DFT results

r2SCAN+rVV10 predicts that the reaction ZrCp(NMe2)3 → C11H22N3Zr* + H* (by C-H scission, with the H going to the surface's N; ZrCp(NMe2)3 = (cyclopentadienyl)tris(dimethylamido)zirconium) on bare (100) face of TiN (1.16 nm² supercell) (remark: this method missed its lab check on barriers; crowded by its periodic images) has an activation energy Ea referenced to the adsorbed state of 1.25 eV and a transition-state energy relative to the separated reactants of -1.19 eV.

optB88-vdW//r2SCAN+rVV10 gives the reaction Mo(PhEt)* + H2 → MoH(PhEt)* + H* (with that H on an atom that held the fragment) on amorphous WO3 with 4.1 OH per nm² (a model of tungsten's native oxide), carrying the product of Mo(PhEt)2 → Mo(PhEt)* + PhEt (1.46 nm² supercell) (remark: not checked against measurements; a higher saddle may lie on the way; a lower path may exist; a spin crossing wasn't calculated; one patch of a glass that a learned potential made; the precursor's own reaction is doubtful) an activation energy Ea referenced to the adsorbed state of 0.97 eV and a transition-state energy relative to the separated reactants of 0.82 eV.

rev-vdW-DF2//r2SCAN+rVV10 predicts that the reaction Ru(EtCp)2 → C14H17Ru* + H* (by C-H scission; Ru(EtCp)2 = bis(ethylcyclopentadienyl)ruthenium) at a full inhibitor layer of (dimethylamino)trimethylsilane (bound by SiMe3(NMe2) → SiC5H14N* + ½ H2; 2.2 per nm²), less one molecule per cell, on clean (10-10) facet of Ru (0.92 nm² supercell) (remark: not checked against measurements; crowded by its periodic images; its electronic state is in doubt; r2SCAN+rVV10's magnetism here may be an artefact) has an activation energy Ea referenced to the adsorbed state of 0.74 eV.

rev-vdW-DF2//r2SCAN+rVV10 predicts that the reaction Mo(CO)6 → Mo(CO)5* + CO on hydroxylated monoclinic HfO2(-111), with 2.3 terminal OH and 2.3 bridging OH per nm² (1.31 nm² cell) (remark: r2SCAN+rVV10 missed its lab check on barriers) has an activation energy Ea referenced to the adsorbed state of 1.29 eV and a transition-state energy relative to the separated reactants of 0.66 eV.

rev-vdW-DF2//r2SCAN+rVV10 predicts that the reaction SiMe2(tBu)(NMe2) → SiMe2(tBu)* + NMe2* (SiMe2(tBu)(NMe2) = (tert-butyl)(dimethylamino)dimethylsilane) on clean (110) facet of W (1.13 nm² supercell) (remark: r2SCAN+rVV10 missed its lab check on barriers) has an activation energy Ea referenced to the adsorbed state of 0.83 eV and a transition-state energy relative to the separated reactants of -0.12 eV.

r2SCAN+rVV10 predicts that the reaction Ir(MeCp)(chd) → C12H14Ir* + H* (by C-H scission; Ir(MeCp)(chd) = (1,3-cyclohexadiene)(methylcyclopentadienyl)iridium) on clean (111) facet of Cu (0.88 nm² supercell) (remark: this method missed its lab check on barriers) has an activation energy Ea referenced to the adsorbed state of 1.04 eV and a transition-state energy relative to the separated reactants of 0.12 eV.

HSE06-D3(BJ)//r2SCAN+rVV10 gives the reaction MoH2(C5H5)* + H2 → MoH3* + CpH on methylated amorphous SiO2 (a model of SiOCH), with 2.8 Si-CH3 and 1.4 OH per nm², carrying the product of O-H* + MoCp2H2 → O-MoH2(C5H5)* + CpH (1.45 nm² cell) (remark: not checked against measurements; a higher saddle may lie on the way; an unconfirmed saddle; one patch of a glass that a learned potential made; the slab may have a lower form) an activation energy Ea referenced to the adsorbed state of 0.87 eV and a transition-state energy relative to the separated reactants of 0.60 eV.

optB88-vdW//r2SCAN+rVV10 predicts that the reaction C5H14NSi* → CH2* + C4H12NSi* at a full inhibitor layer of (dimethylamino)trimethylsilane (bound by SiMe3(NMe2) → SiC5H14N* + ½ H2; 0.9 per nm²) on adsorbate-free (010) face of NiSi (Miller indices referred to the Pnma cell with b shortest) (1.13 nm² supercell) (remark: r2SCAN+rVV10 missed its lab check on layers' densities and losses; the slab has a lower form) has an activation barrier of 1.87 eV.

optB88-vdW//r2SCAN+rVV10 predicts that the reaction Si-H* + MoF6 → Si-F* + MoHF5 on β-Si3N4(0001) surface terminated with 6.0 Si-H and 6.0 NH groups per nm² (1.50 nm² supercell) (remark: r2SCAN+rVV10 missed its lab check on barriers; includes a rearrangement of the surface; the adsorbed molecule has a nearly broken bond) has an activation energy Ea referenced to the adsorbed state of 1.74 eV.

optB88-vdW//r2SCAN+rVV10 predicts that the reaction O-H* + HfCl4 → O-HfCl3* + HCl on Si0.5Ge0.5(100), with OH on each dimer's Si and H on its Ge, on alternate sides of the row (1.22 nm² cell) (remark: r2SCAN+rVV10 missed its lab check on barriers; one random arrangement of the alloy) has an activation energy Ea referenced to the adsorbed state of 0.69 eV and a transition-state energy relative to the separated reactants of -0.53 eV.

RPBE//r2SCAN+rVV10 gives the reaction C2H3O2* + H2O → AcOH + OH* at a full inhibitor layer of acetic acid (bound by AcOH + OH* → C2H3O2* + H2O; 3.8 per nm²) on disordered RuO2 adlayer on Ru(0001) with surface OH coverage of 3.8 per nm² (model of native RuOx on Ru) (1.57 nm² supercell) (remark: r2SCAN+rVV10 missed its lab check on layers' densities and losses; its electronic state is in doubt; one patch of a glass that a learned potential made; other bonds change too) an activation energy Ea referenced to the adsorbed state of 1.22 eV, a transition-state energy relative to the separated reactants of 0.90 eV and an energy of the separated products relative to the separated reactants of 0.27 eV.

optB88-vdW//r2SCAN+rVV10 predicts that the reaction Ru(CO)3(tmm·H)* + H2 → RuH(CO)3(tmm·H)* + H* (with that H on an atom that held the fragment) on amorphous MoO3 with 4.1 OH per nm² (a model of molybdenum's native oxide), carrying the product of O-H* + Ru(tmm)(CO)3 → O-Ru(CO)3(tmm·H)* (1.46 nm² supercell) (remark: not checked against measurements; a lower path may exist; one patch of a glass that a learned potential made; the path was followed in a higher electronic state) has an activation energy Ea referenced to the adsorbed state of 1.95 eV and a transition-state energy relative to the separated reactants of 1.74 eV.

rev-vdW-DF2//r2SCAN+rVV10 gives the reaction Mo(C6H6)2 → Mo(C6H6)* + C6H6 on wurtzite CoO(0001) with 5.7 bridging OH per nm² (a model of cobalt's native oxide) (1.40 nm² cell) (remark: r2SCAN+rVV10 missed its lab check on barriers; a lower path may exist; this method nearly closes the oxide's gap) an activation energy Ea referenced to the adsorbed state of 0.85 eV.

ωB97M-V//r2SCAN+rVV10 gives the reaction Si-H* + Mo(NtBu)2(NMe2)2 → Si-Mo(NtBu)2(NMe2)* + HNMe2 (Mo(NtBu)2(NMe2)2 = bis(tert-butylimido)bis(dimethylamido)molybdenum) on Si(100) (2×1) reconstructed surface with every dimer atom capped by one H (2.36 nm² supercell) (remark: r2SCAN+rVV10 missed its lab check on barriers; a higher saddle may lie on the way) an activation energy Ea referenced to the adsorbed state of 0.82 eV and a transition-state energy relative to the separated reactants of -0.02 eV.

rev-vdW-DF2//r2SCAN+rVV10 predicts that the reaction C6H13S* → C6H13* + S* at a full inhibitor layer of hexanethiol (bound by HexSH → C6H13S* + ½ H2; 5.9 per nm²) on clean (110) facet of Mo (1.54 nm² supercell) (remark: r2SCAN+rVV10 missed its lab check on layers' densities and losses) has an activation barrier of 0.68 eV.

rev-vdW-DF2//r2SCAN+rVV10 gives the reaction O-H* + SiPh(OMe)3 → O-SiPh(OMe)2* + MeOH (SiPh(OMe)3 = trimethoxy(phenyl)silane) on a-Al2O3 slab with 7.2 surface OH per nm² (2.22 nm² supercell) (remark: r2SCAN+rVV10 missed its lab check on barriers; a higher saddle may lie on the way; an unconfirmed saddle; one patch of a glass that a learned potential made; the saddle may be that of another motion; the slab has a lower form) an activation energy Ea referenced to the adsorbed state of 1.14 eV and a transition-state energy relative to the separated reactants of -0.34 eV.

rev-vdW-DF2//r2SCAN+rVV10 predicts that the reaction Co(C5H5)* + H2 → CoH* + CpH on Cu2O(100) with 5.6 bridging OH per nm² (a model of copper's native oxide), carrying the product of O-H* + CoCp2 → O-Co(C5H5)* + CpH (1.43 nm² supercell) (remark: not checked against measurements; a bond of the adsorbed molecule is much longer than in the gas; a spin crossing wasn't calculated; the precursor's own reaction is doubtful) has an activation energy Ea referenced to the adsorbed state of 0.59 eV.

RPBE//r2SCAN+rVV10 gives the reaction Mo(cht)(CO)3 → C10H7MoO3* + H* (by C-H scission; Mo(cht)(CO)3 = tricarbonyl(cycloheptatriene)molybdenum) on clean (0001) facet of Co (0.84 nm² supercell) (remark: r2SCAN+rVV10 missed its lab check on barriers; a higher saddle may lie on the way; a lower path may exist; crowded by its periodic images; other bonds change too) an activation energy Ea referenced to the adsorbed state of 1.49 eV and a transition-state energy relative to the separated reactants of 1.67 eV.

HSE06-D3(BJ)//r2SCAN+rVV10 gives the reaction Mo(MeCp)(CO)(NO)* + H2 → Mo(MeCp)(CO)(NO)(H2) (which leaves the surface) on AlN(0001), with NH2 on three in four of the top Al atoms and NH3 on the rest, carrying the product of Mo(MeCp)(CO)2(NO) → Mo(MeCp)(CO)(NO)* + CO (1.00 nm² supercell) (remark: not checked against measurements; the polar slab has an unscreened field) an activation energy Ea referenced to the adsorbed state of 0.91 eV, a transition-state energy relative to the separated reactants of 0.77 eV, an energy change of reaction from isolated reactants to adsorbed products of -0.06 eV, an energy of the separated products relative to the separated reactants of 0.60 eV and an energy cost of desorbing the volatile by-product of 0.66 eV.

optB88-vdW//r2SCAN+rVV10 predicts that the reaction C5H7O2* + H2 → Hacac + H* at a full inhibitor layer of acetylacetone (enol) (bound by Hacac → C5H7O2* + H*; 2.6 per nm²) on bare TiSi2(001) in the C54 phase (1.57 nm² supercell) (remark: r2SCAN+rVV10 missed its lab check on layers' densities and losses; from a constrained structure, not a true saddle; the slab has a lower form) has an activation energy Ea referenced to the adsorbed state of 1.10 eV and a transition-state energy relative to the separated reactants of 1.01 eV.

HSE06-D3(BJ)//r2SCAN+rVV10 predicts that the reaction MoOCl3* + H2 → MoHOCl2* + HCl on a-TiO2 (4.1 OH/nm²) bearing O-MoOCl3* from O-H* + MoOCl4 → O-MoOCl3* + HCl (1.46 nm² supercell) (remark: not checked against measurements; an unconfirmed saddle; one patch of a glass that a learned potential made) has an activation energy Ea referenced to the adsorbed state of 0.70 eV and a transition-state energy relative to the separated reactants of 0.62 eV.

RPBE//r2SCAN+rVV10 gives the reaction Ru(EtCp)2 → C14H17Ru* + H* (by C-H scission, with the H going to the surface's N; Ru(EtCp)2 = bis(ethylcyclopentadienyl)ruthenium) on bare tetragonal W2N(001), of the β-Mo2N type (1.46 nm² cell) (remark: r2SCAN+rVV10 missed its lab check on barriers; crowded by its periodic images; its electronic state is in doubt; the adsorbed molecule has a nearly broken bond; the slab has a lower form) an activation energy Ea referenced to the adsorbed state of 2.02 eV.

optB88-vdW//r2SCAN+rVV10 gives the reaction Ge-H* + SnCl4 → Ge-SnCl3* + HCl on Ge(100) (2×1) reconstructed surface with every dimer atom capped by one H (1.28 nm² supercell) (remark: r2SCAN+rVV10 missed its lab check on barriers; an approximate top, which may be no true saddle) an activation energy Ea referenced to the adsorbed state of 0.95 eV and a transition-state energy relative to the separated reactants of 0.42 eV.